Calculations on Ga_Si in CaF2-type cobalt disilicide (1 out of 16) with MACE-MPA-0 (machine-learned potential) yield a substitution energy of 0.51 eV.